{"compound": "4H-SiC", "space_group": "P63mc", "system": "O-Si pair (OC–SiC), 4H polytype, charge +1, spin 1/2, on the hexagonal site of C and the quasi-cubic site of C, about Cs symmetry, nucleus: Si with 4 Si at 2.15 to 2.20 Å, part of the defect, 3.12 Å from the atom with the most spin", "method": "DD-PBE0 on HSE06 geometries", "remark": "this charge is never the stable one", "local spin population from Voronoi analysis [electrons]": 0.011}
{"compound": "HfO2", "space_group": "Pca21", "system": "Ti-Zr pair (TiHf–ZrHf), charge +1, spin 1/2, about C1 symmetry, nucleus: Hf with 7 O at 2.03 to 2.26 Å, 2.26 Å from the atom with the most spin", "method": "r²SCAN on HSE06 geometries", "remark": "a lower, rearranged state exists; the electron may be partly the host's own", "local spin population from Voronoi analysis [electrons]": -0.005}
{"compound": "Si", "system": "Bi-Se pair (BiSi–SeSi), charge 0, spin 1/2, about C3v symmetry, nucleus: Si with 4 Si at 2.35 to 2.36 Å, 3.85 Å from the atom with the most spin, mean of 3 alike", "method": "HSE", "remark": "probably depends on the cell's size", "local spin population from Voronoi analysis [electrons]": 0.010, "N_s↑ − N_s↓ in the atom's PAW sphere [electrons]": 0.001, "net p-electron spin within the atom's projector augmented-wave sphere [electrons]": 0.001}